Simulation summary

With vdW-DF-cx, we obtain for the (001) face of fcc nickel (8.8 Å film) (remark: doubtful: it includes the strain energy of another functional's geometry) a specific surface energy of 2.7 J/m². In the lab, Ni (Fm-3m) shows a mean surface energy of 2.28 J/m² (crystal-vapor).
Calculations on the (112̄0) face of rhombohedral Hf₂Zr₂C₃N (space group R3̄m) (6.5 Å film) with PET-MAD-S 1.6 (machine-learned potential) yield a specific surface energy of 3.4 J/m².
With MACE-MPA-0 (machine-learned potential), we obtain for the (11-20) surface of O3-NaCoO2 (space group R-3m) (7.3 Å film) a specific surface energy of 1.0 J/m².
Calculations on the (101̄0) face of wurtzite indium antimonide (8.1 Å film) with PBEsol+D3(BJ) (remark: doubtful: it includes the strain energy of another functional's geometry) yield a specific surface energy of 0.6 J/m².